DFT-PBEsol predicts that the rubidium chromium fluoride Rb2CrF6 (Fm-3m) (biaxial ε∥ = +3%, (001) plane) (remark: doubtful: the average over energy may be far from the value at the Fermi level itself, and can even change the other way) has an average DOS within approximately ±0.2 eV of the Fermi level of 0.825 states/eV per atom.
DFT (LDA) predicts that Li2MgHg intermetallic (Fm-3m) has an average DOS within approximately ±0.2 eV of the Fermi level of 0.320 states/eV per atom and an average Fermi velocity of 10.10 10⁵ m/s.